r²SCAN gives Cd2Pd2Ra (space group I4/mmm) a ΔEf of -0.46 eV per atom.
r2SCAN+rVV10 predicts that AuK3Te2 (space group C2/c) has a magnetic moment of 0.00 μB/atom.
r²SCAN gives Ni9Zn3Na4O16 (space group P2/m) a calculated density of 5.91 g/cc, a decomposition energy ΔEd (compound minus competing phases) of 41 meV/atom, a cohesive energy (E_coh) of 4.33 eV per atom and a density of states at the Fermi level of 0.04 per eV per atom.
GGA-PBEsol predicts that MoTiB4 (space group P6/mmm) has a ρ(300 K) for 8 nm × 8 nm wire of 21.4 μΩ·cm.
r2SCAN+U predicts that LaFeF6 (space group P3) has a theoretical smallest direct band-gap energy Eg,dir of 3.96 eV.
r²SCAN predicts that Y2SrTe2Br4 (space group C2/m) has a calculated density of 4.11 g/cc, a decomposition energy ΔEd (compound minus competing phases) of 37 meV/atom and a cohesive energy (E_coh) of 4.25 eV per atom.
r²SCAN predicts that TaHgO3 (space group C2/m) has a CBM effective mass of 1.45 m₀.
r²SCAN predicts that Al2Tc (space group I4/mmm) has a calculated density of 5.87 g/cc, a decomposition energy ΔEd (compound minus competing phases) of 68 meV/atom, a cohesive energy (E_coh) of 4.93 eV per atom and a density of states at the Fermi level of 0.66 per eV per atom.
r2SCAN+rVV10 gives silver iron sulfide (space group I-42d) a conduction-band density of states effective mass of 1.37 m₀, a minimum directional electron effective mass of 0.95 m₀, a maximum directional electron effective mass of 1.83 m₀, an interband spacing to the next-higher band at the electron band edge of 0.30 eV, a density of states effective mass of holes mdh of 1.65 m₀ and a minimum eigenvalue of the hole effective-mass tensor of 0.89 m₀.
HSE06+D3 predicts that HfSrP2 (space group R-3m) has a magnetic moment of 0.00 μB/atom.
r²SCAN predicts that Ca2NaN (space group P63/mmc) has a r2SCAN electron-phonon resistivity at room temperature in the lowest-resistivity direction of 5.18 μΩ·cm, a resistivity ratio of the least conductive to the most conductive direction at the r2SCAN level of 33.19, a phonon-limited resistivity at 77 K from the Ziman formula (r2SCAN) of 1.09 μΩ·cm, a r2SCAN phonon-limited TCR at room temperature of 0.38 % per K, an electron transport lifetime τtr at room temperature (Drude model, r2SCAN) of 46.8 fs and a Drude plasma frequency calculated with r2SCAN of 3.70 eV.
r²SCAN gives titanium oxydifluoride (space group C2) a ΔEf of -3.55 eV per atom.
r2SCAN+rVV10 predicts that KBaCePaO6 (space group F-43m) has a volume per atom of 17.0 Å^3/atom.
PBEsol, at 300 K with vibrations gives Mo3Al8 (space group C2/m) a vibrationally corrected PBEsol equilibrium volume at room temperature of 14.99 Å^3/atom.
r²SCAN gives barium dititanate (space group C2) a static dielectric constant of 34.0. Measurements on BaTi2O5 (C2) find a static permittivity of 200 (ceramic, 293 K, at 1 MHz).
HSE predicts that Sn2NaKBr6 (space group R3) has a theoretical bandgap of 2.47 eV.
r2SCAN+rVV10 predicts that Sr2PtGaGe2 (space group Imm2) has a calculated density of 6.83 g/cc, a decomposition energy ΔEd (compound minus competing phases) of 46 meV/atom, a cohesive energy (E_coh) of 4.30 eV per atom and a density of states at the Fermi level of 0.38 per eV per atom.
r2SCAN+rVV10 predicts that Ag2CaSrI6 (space group R-3) has a volume per atom of 39.6 Å^3/atom.
isotropic Eliashberg theory in PBEsol predicts that AlSrLi2 (space group Fm-3m) has a superconducting transition temperature from isotropic Eliashberg theory of 3.2 K.
r2SCAN, from the Fermi surface predicts that Ru2Y3Te2 (space group R-3m) has a mean plasma frequency of 2.76 eV.
r²SCAN predicts that potassium calcium carbonate fluoride (space group P-6m2) (remark: without LO-TO splitting) has a highest optical phonon frequency at Γ of 1474 cm⁻¹.
r²SCAN predicts that InZr2N (space group P63/mmc) has a shear modulus G of 85.8 GPa and a Young's modulus of elasticity of 214 GPa.
r²SCAN predicts that wurtz-stannite MgCu2SiSe4 has a maximum eigenvalue of the hole effective-mass tensor of 2.883 m₀ and a VB1–VB2 splitting at the VBM of 0.19 eV.
HSE06, of the electrons alone, at long wavelengths predicts that magnesium aluminum oxide spinel (space group Fd-3m) has a refractive index of 1.693 and an optical anisotropy Δn of 0.000. Measurements on MgAl2O4 (Fd-3m) find a refractive index of 1.71 (spinel, single crystal, at 589 nm, refractometer).